Calculated properties

Calculations on Al2B3N2P3 in Cm (+3% uniaxial strain along [010], other dimensions held) with MACE-MPA-0 (machine-learned potential) yield an E_strained − E_unstrained of 5.687 meV per atom and a uniaxial stress (tension positive) of 4.930 GPa. With GFN1-xTB (tight binding), we obtain for B5N4P in R3m (-1.5% biaxial strain in the (0001) plane) an E_strained − E_unstrained of 7.685 meV per atom and an average in-plane stress (tensile positive) of -11.74 GPa.